Computed values

An O atom (neighbours Ga at 1.81 Å (which has 3 O), In at 2.15 Å (6 O), In at 2.23 Å (5 O); 2.15 Å from the defect) at an O vacancy (charge +1; the missing O was bonded to 2 In, 1 Ga and 1 Zn; nearest metals Ga at 1.5 Å, Zn at 2.0 Å, In at 2.1 Å, In at 2.6 Å and Zn at 3.3 Å) in a-InGaZnO4 (cooling rate 3 K/ps) was studied in LAK on r²SCAN geometries (remark: not checked against measurements; a learned potential made the glass; this form is never the stable one in HSE06), where its ¹⁷O Fermi contact term equals -61.0 MHz, its principal ¹⁷O HFCC (smallest in magnitude) equals -41.0 MHz, its ¹⁷O hyperfine principal value (intermediate in magnitude) equals -41.0 MHz and its ¹⁷O hyperfine principal value (largest in magnitude) equals -102 MHz.

Within HSE06-D3//r²SCAN+rVV10, Si(OEt)4 adsorbed on bare α-quartz SiO2(0001), closed by siloxane bridges (adsorbed as the whole molecule, 0.70 per square nanometre) (remark: not checked against measurements) is found to have an adsorption energy, negative when adsorption is favourable of -0.86 eV.

Within r²SCAN on HSE06 geometries, the point defect Au_Hf in monoclinic HfO2 [P2_1/c, monoclinic] (charge 0, spin 1/2, about C1 symmetry, nucleus: O with 2 Hf at 2.07 to 2.10 Å and 1 O at 2.36 Å, with the most spin) (remark: this charge is never the stable one) is found to have a ¹⁷O quadrupole coupling constant of -12.0 MHz and an atomic spin population (Voronoi partitioning) of 0.722 electrons.

Within DFT-PBEsol, adsorbed atomic Cl on the (0001) surface of Ru [P63/mmc] (unreconstructed, with the B step (close-packed, with a triangular microfacet), on the vicinal (01-19) surface with terraces 10.5 Å wide on average, between A and B steps in turn, one Cl per 8.1 Å of step, with Cl in the terrace's middle, in an fcc hollow, bonded to 3 Ru of the terrace) (remark: converged only to about 0.04 eV) is found to have a WF shift vs. the pristine surface of -0.08 eV.

Within harmonic transition-state theory on r²SCAN+rVV10//rev-vdW-DF2, the CHCCHCHCC + O → CCCHCHCC + OH reaction with all species adsorbed on Mo(110) (remark: the same calculation in rev-vdW-DF2 missed its lab check on barriers) is found to have a log10 of the site-normalized forward rate constant in s⁻¹ at unit coverages, 200 °C of -6.1, a log10 of the site-normalized forward rate constant in s⁻¹ at unit coverages, 300 °C of -2.7, a log10 of the site-normalized forward rate constant in s⁻¹ at unit coverages, 400 °C of -0.3 and a log10 of the reverse rate coefficient in s⁻¹ per surface site at 300 °C, for unit coverages of the reacting species of 7.4.

The etch step (*Si)SiF3 → *SiF + SiF2(g) (SiF2 leaving; once the site has reacted with 2 F2) on Si(111) covered by 1 ML F (one per top Si atom) (A = 1.15 nm² per surface cell) was studied in r²SCAN+rVV10 (remark: this method missed its lab check on desorption; an adsorbed atom starts beneath the surface), where its energy change of reaction through to fully separated products equals 2.04 eV and its desorption energy of the volatile product equals 0.43 eV.